Calculated properties

formula, space group, system, method, result
Fe₆IrPt, P4/mmm, -, r2SCAN, average Bader charge of Fe 0.38 e; average Bader charge of Ir -1.14 e; average Bader charge of Pt -1.16 e
PaRu3H, Pm-3m, 99Ru Mössbauer spectrum, r2SCAN, Ru isomer shift δ (vs. Ru metal) -0.22 mm/s; Ru Mössbauer quadrupole coupling constant e²qQ -0.43 mm/s; Vzz at the Ru nucleus -5.52 ×10²¹ V/m²; EFG asymmetry parameter η at the Ru site 0.00
TaCo₄Al₃, I4/mmm, -, r2SCAN, magnetic moment on the tantalum atom -0.15 μ_B; magnetic moment on the cobalt atom 0.77 μ_B
Cr₆AlSi, Pm3̄, -, r2SCAN, unscreened Drude plasma energy 2.80 eV; lowest bulk plasmon energy 20.12 eV; fraction of incident sunlight absorbed by an opaque specimen 43 %; visible transmittance T_vis at a film thickness of 10 nm 17 %; absorptive part ε2 of the interband dielectric function averaged from 800 to 2500 nm 35
YAg(CO₃)₂, C2/c, -, r2SCAN, density 4.28 g cm⁻³
La₅Cu₄GaAl₁₅, I4mm, -, r2SCAN, R at λ = 450 nm 57 %; R at λ = 550 nm 58 %; R at λ = 633 nm 60 %; R at λ = 650 nm 60 %
YCuSe2, P-421m, -, r2SCAN, calculated minimum direct band gap 1.28 eV
famatinite-type Cu₃SbSe₄, -, -, r2SCAN, centroid of the occupied Se 4p PDOS (EF = 0) -3.86 eV